Calculated properties

| Compound | Space group | Case | Method | Calculated band gap [eV] |
|---|---|---|---|---|
| Hg3SeTe2 | Imm2 | on the lattice of Cd3SeTe2 | GGA-PBEsol | 0.00 |
| GaB3P2Sb2 | Cmm2, no. 35 | - | M06-SX | 0.00 |